First-principles data

| crystal | symmetry | case | functional | γ_surf [J m-2] |
|---|---|---|---|---|
| AgZn2Ga (11-20) | #160 | 8.7 Å film | PBEsol | 0.86 |